Task: estimate the HSEsol result for LaY2B6 (space group R-3m).
Answer: computed energy gap 0.0 eV

Task: estimate the SOGGA11-X result for inverse perovskite Sr3SnO (under +3% shear between [110] and [001]).
Answer: computed minimum direct band gap 1.446 eV, E_strain 3.402 meV per atom and tangential stress 1.332 GPa